Computed values

Fe2P-type Mn<sub>2</sub>P / Meep, on r2SCAN / wire-grid extinction ratio at 193 nm: 25.9 dB / wire-grid transmittance at 193 nm: 28 %
Pt<sub>4</sub>Y (Imma, orthorhombic) / Meep, on r2SCAN / wire-grid extinction ratio at 193 nm: 19.4 dB / wire-grid transmittance at 193 nm: 29 %